DFT results

According to ωB97M-V/SMD//B3LYP-D4, the second intermediate in the aqueous cleavage of the Ge-Ge bond of GeH2-Ge on an edge of a ten-atom cage cut from germanium and capped with H, as on a (100) face (a cluster model of germanium) by water (3 further explicit waters, in pure water, direct path with no adduct; at this point: with the bond broken and a new group on the center) has an IAO partial charge of the central Ge of 0.67 e, an intrinsic atomic orbital (IAO) charge of the departing germanium of -0.35 e and a Ge-O Wiberg bond order (new bond) of 0.59. According to r2SCAN meta-GGA, a Ga atom (bonded to 5 O; to 4 O without the defect; 2.50 Å from the defect) at interstitial H (charge -1; as a hydroxyl; nearest metals Ga at 2.5 Å, In at 2.5 Å, In at 2.9 Å, In at 2.9 Å and Ga at 2.9 Å) in amorphous ternary oxide containing indium and gallium in a mole ratio of 2 to 1 (remark: not checked against measurements; a learned potential made the glass; metals trap two of the electrons, and in HSE06 such forms are almost never as stable as charge +1; includes a lasting rearrangement of the glass; without the cell's charged background, about 0.2 eV higher per unit of positive charge; with the core hole its sign may differ) has a Ga 1s binding energy shift in the initial-state approximation, relative to the Ga mean in the pristine film of 0.15 eV and a Ga 1s binding energy shift in the initial-state approximation, relative to the same atom without the defect of -0.14 eV. At the RPBE//r2SCAN+rVV10 level, the reaction Zr(C2H5)2* + F* + Zn(C2H5)2(g) → Zr(C2H5)3* + ZnF(C2H5)(g) at a top Zr atom (originally bonded to 6 F) on β-ZrF4(-111) (1.80 nm² cell) (remark: not checked against measurements) shows an energy change on ligand uptake of 1.30 eV. According to r2SCAN+rVV10, a C atom (in C7H9MgO3; bonded to H, 2 C and Mg) of the adsorbed product of the step O-Mg(EtCp)* + O3 → O-Mg(EtCpO3)* (earlier: Mg(EtCp)2 binds at O-H and loses EtCp as EtCpH) on α-cristobalite SiO2(101) with 4.9 single silanols per nm² (coverage 0.61 per nm²) (remark: the product may have lower forms) has a C-H bond distance of 1.09 angstrom, a shortest C-C bond distance of 1.44 angstrom, a longest C-C bond distance of 1.53 angstrom, a C-Mg bond distance of 2.20 angstrom and a vertical offset Δz from the highest non-H atom of the pre-adsorption surface of 2.4 angstrom. According to r2SCAN with a full core hole, an O atom (neighbours Ga at 1.93 Å (which has 5 O), In at 2.07 Å (6 O), In at 2.19 Å (6 O)) in a-In–Ga–Zn–O with cation ratio In:Ga:Zn = 3:1:1 (non-defective cell, melt-quench realization 7, spectrum broadened by 1 eV, photon energies calibrated using the experimental ZnO peak) (remark: such values missed their lab check; a learned potential made the glass) has an oxygen K-edge XAS onset (0.25 Mb cross-section threshold) of 531.62 eV, an O K-edge XAS centroid (528–548 eV) of 538.57 eV, a X-ray absorption peak energy Ep (O K edge, 1st of 3 peaks) of 534.3 eV, a photon energy of O K-edge absorption peak 2 of 3 of 537.1 eV and an energy position of peak 3 of 3 in the O K-edge absorption spectrum of 542.9 eV. According to TASK on r2SCAN geometries, C-doped AlSb (F-43m, 6.25% of Sb sites substituted, 1.1×10²¹ cm⁻³) (periodic impurity array (q = 0), undoped r2SCAN+rVV10 latt. params., w/o SOC) (remark: not checked against measurements) has a Fermi level position below the VBM in a rigid-band model of the undoped host with the same number of holes of 0.283 eV and a g(EF) of the undoped host in the rigid-band model at equal hole concentration of 5.9e+21 per eV per cm³. According to HSE06 hybrid DFT, an O vacancy capturing one H in amorphous In-Zn-O (In:Zn = 1:5) (average over 6 sites with 4 Zn around the site) (remark: a learned potential made the glass; not checked against measurements; in r2SCAN it would probably ionise first at some sites) has a lowest activation energy for one-step transfer of H from metal to oxygen forming OH, charge +1 of 1.36 eV. At the r2SCAN with a full core hole level, an O atom (neighbours Ga at 1.88 Å (which has 4 O), In at 2.07 Å (4 O), Zn at 2.09 Å (4 O), Ga at 2.11 Å (5 O); 2.47 Å from the defect) at an O vacancy (charge +2; the missing O was bonded to 2 In, 1 Ga and 1 Zn; nearest metals Ga at 2.1 Å, In at 2.3 Å, Zn at 2.6 Å, In at 3.1 Å and Zn at 3.3 Å) in a-In–Ga–Zn–O with cation ratio In:Ga:Zn = 1:2:1 (broadening of 1 eV, energy axis shifted so the ZnO peak matches experiment) (remark: such values missed their lab check; a learned potential made the glass) shows an oxygen K-edge XAS onset (0.25 Mb cross-section threshold) of 532.09 eV, an O K-edge XAS centroid (528–548 eV) of 538.63 eV, a X-ray absorption peak energy Ep (O K edge, 1st of 3 peaks) of 535.4 eV, a photon energy of O K-edge absorption peak 2 of 3 of 540.9 eV and an energy position of peak 3 of 3 in the O K-edge absorption spectrum of 545.6 eV. According to r2SCAN meta-GGA, Sn on Ga's site next to a vacancy of As in zinc-blende GaAs (F-43m) (charge 0, atom: Sn with 3 As at 2.68 to 2.72 Å, part of the defect) (remark: the vacancy's electrons may be shared out unevenly) has a QTAIM atomic charge of Sn in the ground state of 0.53 e. At the LAK on r2SCAN geometries level, an In atom (bonded to 6 O at 2.07 to 2.48 Å) in a-In–Ga–Zn–O with cation ratio In:Ga:Zn = 10:1:1 (melt-quench model no. 7, without defects) (remark: such values missed their lab check, which had only other elements; a learned potential made the glass) shows a ¹¹⁵In quadrupole coupling C_Q (eQV_zz/h) of -314 MHz. At the rev-vdW-DF2 level, the elementary step ZnCl2* → ZnCl* + Cl* on Zn-covered Ru(0001) with 15.7 preadsorbed Zn atoms per nm² (surface cell area 1.02 nm²) (remark: this method puts whole depositions too far uphill) shows a reaction energy with each species adsorbed separately of -0.14 eV. According to HSE06 hybrid DFT, the (Ti_Hf + Li_i) complex in monoclinic hafnia (P2_1/c, No. 14) (charge -1, spin 1, about C1 symmetry, nucleus: Hf with 7 O at 2.06 to 2.25 Å, 3.53 Å from the atom with the most spin) has a net unpaired spin inside the atomic Voronoi polyhedron of 0.003 electrons and an integrated d spin density inside the atomic PAW sphere of 0.003 electrons. According to HSE06 hybrid DFT, the Mg_Al defect in ordered Ga0.25Al0.75P (P-43m, No. 215) (ordered alloy, chemical potentials referenced to the elemental phases) (remark: not checked against measurements) has a formation energy (EF = Eg/2) of 0.84 eV, a most stable charge state with the Fermi level at midgap of -1 e and a formation energy at the VBM for charge state -1 of 2.00 eV. According to BEEF-vdW on rev-vdW-DF2 geometries, an ordered monolayer of the amine C8H19N (R-NH2 → RNH2*, R = octyl) on unmodified TiC (100) surface (molecular coverage 3.57 nm⁻², 1 per periodic cell) (remark: this kind of calculation missed its lab check; such changes were mostly too negative) has a work function shift ΔΦ on coating of -1.94 eV. According to r2SCAN with semicore states, an O atom (bonded to 1 In and 3 Zn at 1.92 to 2.27 Å) in a-In–Ga–Zn–O with cation ratio In:Ga:Zn = 1:1:4 (melt-quench model no. 5, without defects) (remark: such values missed their lab check; a learned potential made the glass) has a ¹⁷O C_Q of -2.51 MHz. At the DFT-LDA level, cubic zinc-blende AlN with 6.25% of the cations substituted by Mg and 2.08% by Mo (fully relaxed Al44Mg3MoN48 supercell, one special quasi-random structure) (remark: not checked against measurements) shows an energy relative to the wurtzite phase of 37.6 meV per formula unit.